DFT results

crystal	symmetry	functional	result
β-BaHf(PO$_{4}$)$_{2}$	-	r2SCAN	E(VB) − E(VB−1) 0.00 eV
Nd$_{2}$MgFeO$_{6}$	P2$_{1}$/c	r²SCAN+U shifted to the HSE06 gap	n (λ = 589 nm, E at 27° to b) 2.39; n(589 nm) at 26° from the a axis 2.71; refractive index at 589 nm for light polarized nearly perpendicular to the ab plane 3.04